Computed values

Ba1 Fe1 O6 Sr1 W1 (Cm) by r²SCAN+U -> energy of formation -2.67 eV per atom
Cu1 Fe3 O6 (Ia-3) by r²SCAN+U -> gain of a non-collinear order over the lowest collinear one 0.0 meV per magnetic atom, gain of a non-collinear order with the crystal held 0.0 meV per magnetic atom, gain of a non-coplanar order over the lowest flat or collinear one 0.0 meV per magnetic atom, gain of the lowest order found, collinear or not, over the try's own 2.3 meV per magnetic atom, net moment per magnetic atom with spins free to turn 0.00 μB, magnetisation with spins free to turn 0.00 T
Ag1 F4 N1 O1 (P21/m) by r²SCAN -> energy of formation -0.91 eV per atom
Ba1 In1 Si2 Y3 (Pnma) by r²SCAN -> energy of formation -0.63 eV per atom
ordered W0.8Mo0.2 (310) surface (I4/m) by r²SCAN -> surface energy 3.42 J/m²
Ca5 P3 (C2/m) by r²SCANh (remark: the magnetic order is undecided) -> net moment 0.12 μB per atom
Mn2MoO6 (Aea2) by r²SCAN+U -> largest atomic moment 3.32 μB, magnetisation 0.00 T, lead of parallel spins over the best other order -13 meV per magnetic atom
AlGe4 (P-1) by r²SCAN -> energy of formation 0.08 eV per atom
Co1 Mn6 Nb4 Si1 (11-22) surface (P-3m1), no spin by GGA-PBEsol -> work function 4.47 eV
F2 N1 Ru1 (C2/c) by r²SCAN+rVV10 -> energy of formation -1.36 eV per atom
Cu3 O10 Re2 (R-3m) by r²SCAN+U -> density 5.09 g/cm³, energy above competing phases 99 meV/atom
O1 Sc1 Sr1 (Cmcm) by r²SCAN -> density 3.09 g/cm³, energy above competing phases 100 meV/atom, cohesive energy 4.93 eV/atom, states at Fermi level 0.44 per eV per atom
Mn1 Pd1 Zn1 (P4/mmm) by r²SCAN -> density 8.79 g/cm³, energy above competing phases 42 meV/atom, cohesive energy 3.32 eV/atom, states at Fermi level 0.39 per eV per atom
Hg1 Li1 Na1 O2 (P4/nmm) by HSE -> calculated least direct gap 3.65 eV
Co1 Cu1 Se2 (P-42m) by r²SCAN -> density 5.68 g/cm³, energy above competing phases 68 meV/atom, cohesive energy 3.67 eV/atom, states at Fermi level 0.06 per eV per atom
Co1 Pd2 Zr1 (Pc) by r²SCAN -> volume 15.1 Å³ per atom